Computed values

We ran RPBE//r²SCAN+rVV10 on the etch step (*C)3SiH + HF(g) + HF(g) → (*C)3SiF + HF(g) + H2(g) (HF replacing H, with a second HF as the proton's relay) on 4H-SiC(0001) slab whose top-layer Si atoms are each capped with a single H (0.98 nm² surface cell) (remark: not checked against measurements; on the hexagonally stacked one of this polytype's two terraces) and found that its pre-reaction coadsorption energy of the two molecules (negative values indicate binding) is -0.16 eV, its net energy change from isolated reactants to isolated products is -1.12 eV, its reaction energy from separated reactants to adsorbed products is -1.20 eV and its product desorption energy (total for both gas molecules) is 0.08 eV.
We ran rev-vdW-DF2 on AlFI(a) → AlF(a) + I(a) on CoAl(110)-Al/Co (remark: this method puts whole depositions too far uphill; a bond is so stretched that an adsorbate may be little more than its pieces) and found that its ΔE_rxn (species adsorbed separately) is -0.15 eV.
When the nitrogen-silicon pair (N_i–Si_Hf) in m-HfO2 (charge +2, C1 symmetry, local vibrational mode: the 3rd highest of 4, mainly a stretch of O-Si) is calculated with HSE06 at r²SCAN's lattice (remark: its lab check passed, but had no case like this), the harm. freq. is 972 cm⁻¹.
When Si on In's site next to a vacancy of In in bixbyite In2O3 (space group Ia-3) (in the lowest form on its migration path) is calculated with DFT-HSE06 (remark: a rival form or path lies close; not checked against measurements), the algebraically smallest eigenvalue of Pij, the elastic dipole tensor, in the -2 charge state with EF at the valence-band edge (positive if the crystal expands) is -8.6 eV, the median eigenvalue of Pij for q = -2 and EF = Ev (positive = lattice expansion) is 1.8 eV and the P1 in the -2 charge state for EF = Ev (elastic dipole principal values ordered P1 ≥ P2 ≥ P3, positive for dilatation of the crystal) is 12.7 eV.
When migration of the beryllium interstitial in Ge (path: the lowest for long-range travel, charge +2) is calculated with DFT-PBEsol, the diffusion energy barrier is 0.05 eV.
We ran DFT-r2SCAN on wurtzite GaN doped with 8.33% Lu on the cation sites ((0001)-oriented film at +3% biaxial strain, single Ga44Lu4N48 special quasirandom structure) (remark: not checked against measurements) and found that its ε⊥(0) relative to c at fixed strain is 10.94 and its static dielectric tensor component ε33 at fixed strain is 11.95.
We ran optB88-vdW//rev-vdW-DF2 on Si-terminated IrSi(011) slab (axes b < a < c) carrying adsorbed SiO (remark: the same calculation in rev-vdW-DF2 missed its lab check) and found that its surface binding energy of the adsorbate, Eb (negative if bound) is -3.15 eV and its formation energy w.r.t. H2O(g) + SiH4(g) + H2(g) is -1.92 eV.
We ran rev-vdW-DF2//r²SCAN+rVV10 on the reaction [CH3S]* + Ru(tmm)(CO)3 → [CH3S]Ru(tmm)(CO)2* + CO (Ru(tmm)(CO)3 = tricarbonyl(trimethylenemethane)ruthenium) at a full inhibitor layer of methanethiol (bound by MeSH → CH3S* + ½ H2; 6.2 per nm²), less one molecule per cell, on bare TiN(100) (1.78 nm² cell) (remark: not checked against measurements; an unconfirmed saddle) and found that its transition-state energy referenced to the reactants at infinite separation is 1.65 eV and its reaction barrier from the adsorbed state is 1.81 eV.
When substitutional silicon (SiRh) in cubic Rh (space group No. 225) is calculated with DFT-r2SCAN, the Bader charge on Si is 0.64 e, the magnetic moment on the Si atom is 0.0 Bohr magnetons, the V_rel is -1.7 Å³ and the minimum Si-Rh distance is 2.66 Å.
When thermal atomic layer deposition of NiSi2 on the silicon-terminated (111) surface of NiSi2 from Ni(TMEDA)Cl2 followed by SiH3CH3 (doses: 10 Pa for 2 s then 100 Pa for 10 s, with 5 s purges, tmeda: tetramethylethylenediamine) is calculated with a mean-field microkinetic model on r²SCAN+rVV10//rev-vdW-DF2 (worse than guessing on published processes) (remark: this model missed its lab check; growth from the precursor alone may be false; the model has no sink for the precursor's carbon, so any that stays limits growth; some by-products' volatility is assumed; the precursor may be bound too weakly, as this method favours another spin; saturation is unsure, as dense layers rebuild the surface; no growth of NiSi2; that may be false, as this functional puts deposition too far uphill), the net growth per cycle of nickel at a deposition temperature of 200 °C is 0.00 atoms/nm² and the net growth per cycle of silicon at a deposition temperature of 200 °C is 0.00 atoms/nm².
When the gas-phase DEA channel InH3(AsH3) + e⁻ → InH3⁻ + AsH3 is calculated with PBE0-D3(BJ)//ωB97X-D3(BJ) (remark: not checked against measurements), the thermochemical threshold Eth(0 K) is -0.24 eV.
When migration of the nitrogen interstitial in A-La2O3 (path: the lowest for long-range travel within one plane, charge -3) is calculated with DFT-PBEsol (remark: not checked against measurements), the diffusion energy barrier is 1.29 eV, the migration volume ΔVm = ∂Em/∂P is 20.5 Å³, the ∂Em/∂ε_biax in the (001) plane, tensile strain positive is 102 meV/%, the min. dE_m/dε over orientations (uniaxial stress ∥ [100], tensile ε > 0) is -36 meV/% and the max. dE_m/dε over orientations (uniaxial stress ∥ [100], tensile ε > 0) is 66 meV/%.
We ran DFT-PBEsol on Sr-doped antipolar orthorhombic Pbca Hf0.5Zr0.5O2 with 6.25% Sr on the cation sites and 3.12% charge-compensating O vacancies on the O sites (unstressed, disorder represented by a single Hf15Zr15Sr2O62 quasirandom cell) (remark: not checked against measurements) and found that its calculated band gap (counting any defect levels) is 3.84 eV.
We ran HISS on a dangling-bond center Ga2In≡As• with added H near the interface of Al2O3-capped In0.5Ga0.5As(110) (In0.5Ga0.5As side, 0.6 Å from interface 1, i.e. the upper (110) face of In0.5Ga0.5As meeting Al2O3) (remark: one site in one model; the defect moves or rebonds away from this site; a lower structure may be missing; not checked against measurements) and found that its passivation reaction energy relative to H2 molecules, with the Fermi level at In0.5Ga0.5As midgap (negative if exothermic) is 0.37 eV.
When 2H-MoSe2 (P63/mmc) with Ta on 12.5% of the Mo sites (2.0×10²¹ cm⁻³) (bulk layered crystal, periodic array of neutral dopants, at the undoped r2SCAN+rVV10 lattice, no spin-orbit coupling) is calculated with LAK on r²SCAN+rVV10 geometries (remark: not checked against measurements), the calculated band gap of the pristine host is 1.062 eV.
When the gas-phase ion-pair formation e⁻ + In(dmp) → In⁻ + dmp⁺ (rearranged) + e⁻ (dmp: 3-dimethylaminopropyl) is calculated with B2GP-PLYP-D3(BJ)//ωB97X-D3(BJ) (remark: not checked against measurements; an atom's spin-orbit lowering may be too small), the thermochemical threshold Eth(0 K) is 7.21 eV.